Cu4HfTe4 in I-42m, (112) surface, ending in Hf over Te, from the bulk band edges
functional: HSE06 hybrid DFT
electron affinity: 2.18 eV

Y4GeO8(010) surface in Pnma, terminated by half a layer of O, with half a layer of Y, half a layer of Y, half a layer of O and O beneath, from the bulk band edges
functional: HSE06 hybrid DFT
electron affinity: 0.64 eV

Sr4Ta2O9(10-10) surface in P6_3/m, terminated by 2 Sr (out of Sr2Ta2), with 2 O, O, O, 2 Ta (out of Sr2Ta2) and 2 O beneath, from the bulk band edges
functional: HSE06 hybrid DFT
electron affinity: -0.88 eV

ZnRhF6 in R-3, (0001) surface, ending in 3 F over Rh, from the bulk band edges
functional: r2SCAN meta-GGA
electron affinity: 8.76 eV

Ca2GeS4(010) surface in Pnma, terminated by half a layer of Ca, with S beneath, from the bulk band edges
functional: HSE06 hybrid DFT
electron affinity: 2.67 eV

Ca2BiO2(AsO4) in Cmc2_1, (130) surface plane, CaO-terminated, with O beneath, from the bulk band edges
functional: r2SCAN meta-GGA
electron affinity: 1.79 eV

CaFeOSe(110) surface in Cmc2_1, O-terminated, with Fe beneath, from the bulk band edges
functional: r2SCAN meta-GGA
electron affinity: 3.23 eV

BiNiO3(112) surface in P-1, O-terminated, with O and 2 O beneath, from the bulk band edges
functional: HSE06 hybrid DFT
electron affinity: 5.27 eV

ordered GeTe0.875Se0.125(11-20) surface in R3m, Ge4Te3Se-terminated, with Ge beneath, from the bulk band edges
functional: r2SCAN+rVV10
electron affinity: 4.27 eV

Sr2Al6O11(010) surface in Pnnm, O-terminated, with Al2O2 beneath, from the bulk band edges
functional: HSE06 hybrid DFT
electron affinity: 1.47 eV

CsWCl6(111) surface in C2/c, Cl-terminated, with Cl, Cl, Cl and Cs beneath, from the bulk band edges
functional: r2SCAN+U+rVV10
electron affinity: 5.36 eV

In3SbS6 in P21/m, (100) surface, ending in 2 S over In, from the bulk band edges
functional: HSE06 hybrid DFT
electron affinity: 3.64 eV

GeSb4S7(101) surface in P2_1/m, terminated by half a layer of S, with half a layer of S and SbS beneath, from the bulk band edges
functional: HSE06 hybrid DFT
electron affinity: 4.34 eV

MgNi2O4(110) surface in I4_1/a, O-terminated, with Ni2O2 beneath, from the bulk band edges
functional: r2SCAN meta-GGA
electron affinity: 5.92 eV

Pb3SnTe4(111) surface in P4/mmm, SnTe-terminated, with PbTe beneath, from the bulk band edges
functional: HSE06 hybrid DFT
electron affinity: 3.72 eV

Sr2Cu2ZnO2S2(001) surface in I4/mmm, terminated by half a layer of S, with Sr beneath, from the bulk band edges
functional: HSE06 hybrid DFT
electron affinity: 2.66 eV

GaRuSbO6(100) surface in P4_2nm, terminated by O (out of 3 O), with 2 O (out of 3 O) and GaRuSb beneath, from the bulk band edges
functional: HSE06 hybrid DFT
electron affinity: 4.78 eV

AgAsSe2 in R-3m, (10-14) surface, ending in AgAsSe2 over AgAsSe2, from the bulk band edges
functional: HSE06 hybrid DFT
electron affinity: 4.16 eV

RbHoSe2 in R-3m, (10-11) surface, ending in half a plane of Rb over Se, from the bulk band edges
functional: r2SCAN+rVV10
remark: 4f levels left out
electron affinity: 2.15 eV

ordered Ga0.2Al0.8Sb(010) surface in Imm2, AlSb-terminated, with AlSb, AlSb and AlSb beneath, from the bulk band edges
functional: r2SCAN+rVV10
electron affinity: 3.68 eV

Dy2Co(SO4)2(TeO3)2(001) surface in P-1, terminated by half a layer of Co, with O beneath, from the bulk band edges
functional: r2SCAN+U
remark: 4f levels left out
electron affinity: 2.37 eV

In2Nb3F9(110) surface in C2/m, InF-terminated, with F beneath, from the bulk band edges
functional: r2SCAN meta-GGA
electron affinity: 2.87 eV

HgCd2Te2Se(100) surface in Cmc2_1, Cd-terminated, with Te beneath, from the bulk band edges
functional: r2SCAN+rVV10
electron affinity: 4.83 eV

RuP3(100) surface in P-1, P-terminated, with 2 P beneath, from the bulk band edges
functional: HSE06 hybrid DFT
electron affinity: 3.72 eV